First-principles data

Calculations on a C-for-N substitution (next to 2 Nb and 4 Zr) in Zr2TiNb2N5 (space group #107) (1 in 25) with GAM yield a density of states N(E) averaged over approximately EF ± 0.4 eV of 0.423 states/eV per atom.
Calculations on the (10-10) surface of Sc2Zn3Al (space group P63/mmc) (13.6 Å film) with r2SCAN yield a density of states N(E) averaged over approximately EF ± 0.2 eV of 0.831 states/eV per atom.
With MS0, we obtain for RhAl3 (space group #136) a density of states N(E) averaged over approximately EF ± 0.4 eV of 0.214 states/eV per atom.
Calculations on a (11-20) film of Mn3N (about 8 Å thick, with Re for the outermost Mn) with HSE06 yield a work function of 4.62 eV.
Calculations on ordered PbS0.5Te0.5(11-20) (space group #160) (10.6 Å film) with r2SCAN yield a conduction band minimum below the vacuum level of 3.32 eV.
With r2SCAN, we obtain for ZrTi3Te8 (space group R-3m) a computed band-gap energy of 0.00 eV.
Calculations on an In-for-Ge substitution (next to 2 Ir and 2 Ni) in La2Ni3IrGe4 (space group #35) (1 in 12) with r2SCAN yield a substitution energy E_sub of 0.76 eV.
Calculations on a neutral missing In atom in InGa3As2Sb2 (space group #5) (32-atom cell) with HSE06 yield a computed largest gap near EF of 0.391 eV and a computed E_gap (HOMO-LUMO) of 0.000 eV.